{"formula": "RuO4 adsorbed on hydroxylated bixbyite In2O3(111), with 3.4 bridging OH per nm²", "case": "coverage 0.56 per nm², intact", "xc": "r2SCAN+rVV10", "shortest O_ads–In_surf bond distance [Å]": 2.37, "shortest Ru_ads–O_surf bond distance [Å]": 2.36, "maximum adsorption-induced Ru–O bond length change [Å]": 0.043}